NiCoTeO6 [P4_2nm] by PBEsol+U -> highest LO frequency of the IR-active modes 723 cm⁻¹
MgZrN2 [R-3m] by r²SCAN -> highest LO frequency of the IR-active modes 676 cm⁻¹
CoC4N2H4Cl2 [Cmmm] by r2SCAN+rVV10 and HSE06 (remark: has imaginary modes) -> highest LO frequency of the IR-active modes 3232 cm⁻¹
La2Ti2O5Se2 [C2/m] by r²SCAN -> highest LO frequency of the IR-active modes 1014 cm⁻¹
DyTiO3Cl [C2/m] by r²SCAN -> highest LO frequency of the IR-active modes 815 cm⁻¹
NH4Co(HCO2)Cl2 [C2/c] by r2SCAN+U+rVV10 and HSE06 -> highest LO frequency of the IR-active modes 3421 cm⁻¹
barium germanate [P-62m] by r²SCAN -> highest LO frequency of the IR-active modes 878 cm⁻¹
Ba2CoB6O12 [R-3] by r2SCAN+U and HSE06 -> highest LO frequency of the IR-active modes 1534 cm⁻¹